DFT results

DFT (PBE) predicts that Sn substituting for Al in ScAlAs2 (space group R-3m) (1 in 7) has a lattice constant a of 3.831 Å, a lattice constant c of 19.09 Å, a mean distance from the doped site to its 6 nearest neighbours of 2.837 Å and a change in volume per atom of 2.668 %.
DFT (PBE) predicts that the (010) surface of GeSnO4 (space group Cmmm) (6.6 Å film) has a calculated smallest direct gap of 1.369 eV.
DFT (PBE) predicts that a (100)-oriented tetragonal In3P2As surface (space group I-4m2) (6.4 Å film) has a mean distance to the nearest neighbour of 2.588 Å, a distance between the film's outermost nuclei of 4.885 Å and a shortest distance between two atoms of 2.553 Å.
r2SCAN+rVV10 predicts that a freestanding sheet of tetragonal lead(II) oxide (space group P4/nmm) (4 layers) has an electron affinity of 2.61 eV.